Simulation summary

r2SCAN+rVV10 predicts that Cr(110) on polar orthorhombic hafnia-structured ZrO2(100) has an interfacial spacing d of 1.53 angstrom.
r2SCAN+rVV10 predicts that P21/m ZrSe3(001) on top of F-43m SiGe(110) has an ideal work of separation of 0.561 J/m², a smallest cross-interface atomic separation of 2.41 angstrom and an interface dipole of 0.285 eV.